| compound | space group | case | functional | remark | result |
|---|---|---|---|---|---|
| gallium vacancy near the interface of SiO2 with the two polar faces of Al0.25Ga0.75N | - | interface 2: N-polar Al0.25Ga0.75N(000-1) against SiO2, site 1.2 Å into Al0.25Ga0.75N with 4 N neighbours | HISS | one site in one model; the defect moves or rebonds away from this site; not converged with the cell's size; an unsure charge correction; the same calculation in HSE06 missed its lab check | Fermi level position above the Al0.25Ga0.75N VBM where the stable charge state changes between -2 and -3 2.67 eV |
| Si diffusion along the (21-31) twin boundary in hcp Ru | - | - | RPBE | the same calculation in r2SCAN missed its lab check | E_m of the substitutional Si–Ru vacancy pair along [-12-1-3] 1.30 eV; migration barrier of the pair of substitutional Si and a vacancy on Ru sites (in the plane, perpendicular to [-12-1-3]) 1.81 eV; Si interstitial(cy) migration barrier along [-12-1-3] 1.60 eV; migration barrier of the Si interstitial or interstitialcy (in the plane, perpendicular to [-12-1-3]) 2.03 eV |
| diamond cubic silicon | Fd-3m | complex of selenium on a lattice site and gold on a lattice site (Se(Si)–Au(Si)), Q = +2, S = 1/2, point group ~Cs | DD-PBE0 on HSE06 geometries | - | total net spin on gold atoms 0.16 electrons; total net spin on selenium atoms 0.01 electrons; total net spin on silicon atoms 0.83 electrons |
| α-cristobalite SiO2(101) with 4.9 single silanols per nm² | - | reaction Cr(CO)6 → Cr(CO)5* + CO (neutral ligand's displacement), 1.63 nm² cell | ωB97M-V//r²SCAN+rVV10 | not checked against measurements | energy barrier measured from the adsorbed state 1.49 eV; transition state energy with respect to the isolated reactants 0.94 eV; barrier for the back reaction of the adsorbed products 0.61 eV; effective energy barrier including the desorption step (largest climb from any state to any later state) 1.49 eV |
| Cl-covered Si0.5Ge0.5(100)(2×1) (two Cl per dimer, one on each atom) | - | recoil ejection of GeCl from the surface, kick 50° from the outward normal at a random open azimuth to the group GeCl as a whole, which has 2 Ge-Ge and 1 Ge-Si bonds to the surface and whose Ge lies 2.05 Å below the highest atom, 1.22 nm² cell at 0 K | r²SCAN+rVV10 on r²SCAN geometries | not checked against measurements | unrelaxed removal energy of neutral GeCl (all atoms fixed) 5.34 eV |
| amorphous mixed oxide of indium, gallium and zinc in the atomic proportions 5:1:3 | - | O atom (bonded to 2 In and 2 Zn; 3.07 Å from the defect) at an O vacancy (charge 0; the missing O was bonded to 2 In and 2 Zn; nearest metals Zn at 1.5 Å, In at 1.9 Å, In at 2.0 Å, Zn at 2.9 Å and Zn at 3.5 Å) | HSE06 on r²SCAN geometries | such values missed their lab check; a learned potential made the glass; the structure isn't a minimum in HSE06 | ¹⁷O quadrupolar coupling constant C_Q 4.62 MHz |
| amorphous Ga-Zn oxide (Ga:Zn = 2:1) | - | O atom (bonded to 2 Ga and 1 Zn; 3.65 Å from the defect) at interstitial H (charge -1; as H on metal; nearest metals Ga at 1.6 Å, Zn at 1.9 Å, Ga at 3.0 Å, Ga at 3.3 Å and Ga at 3.6 Å) | HSE06 on r²SCAN geometries | such values missed their lab check; a learned potential made the glass; usually not the lowest form at this charge; includes a lasting rearrangement of the glass; the sign means little, as η is near 1 | ¹⁷O quadrupolar coupling constant C_Q -4.64 MHz |
| interstitial H in amorphous In-La oxide (In:La = 5:1) | - | mean over sites | HISS + transition-state theory with r²SCAN prefactors | a learned potential made the glass; not checked against measurements | log10 of the intersite proton jump rate in Hz at 100 °C, lowest-barrier hop between O sites, charge state +1 4.2; log10 of the intersite proton jump rate in Hz at 250 °C, lowest-barrier hop between O sites, charge state +1 6.7; log10 of the intersite proton jump rate in Hz at 400 °C, lowest-barrier hop between O sites, charge state +1 8.1 |
| gaseous GeCl2(CO)⁻ | - | doublet, in loosely held pieces, anion of: carbonyldichlorogermanium | ωB97X-D3(BJ) | - | zero-point energy correction 0.204 eV; lowest harmonic vibrational frequency 18 cm⁻¹; highest normal-mode frequency (harmonic) 2223 cm⁻¹ |
| first intermediate in the aqueous cleavage of the Ti-N bond of TiF3-NHTi(OH)3 (a cluster model of the oxidised surface of a nitride of Ti) by H2O2 (keeping its O-O bond) | - | 3 further explicit waters, etchant at 1 mol/L, a path on which the metal first binds the new group; at this point: with the bond whole and a new group other than water on the metal | ωB97M-V/SMD//B3LYP-D4 | - | Ti-N WBO (bond to leaving group) 0.47; intrinsic atomic orbital (IAO) charge on the Ti center 1.61 e; IAO atomic charge on the departing N atom -0.94 e |
| non-crystalline HfO2 carrying 6.7 fluorine atoms per nm² of surface | - | C atom (bonded to 3 H and C; one of 2 alike) of intact adsorbed ZnEt2, at a coverage of 0.84/nm² | PBEsol ΔSCF on r²SCAN+rVV10 geometries | not checked against measurements; one small patch, and a learned potential made the glass; the surface is metastable, as it has a lower form; a bond of the surface opens | core-level C 1s binding-energy shift relative to C bonded to 3 H and C in gaseous ZnEt2 -0.44 eV |
| α-quartz germania | P3_121 | complex of yttrium on the germanium site and fluorine on the oxygen site (Y(Ge)–F(O)), charge -2, atom: F with 1 Ge at 1.97 Å, 1 Y at 2.23 Å and 3 O at 2.44 to 2.51 Å, part of the defect | r2SCAN | - | ground-state Bader charge of F -0.81 e |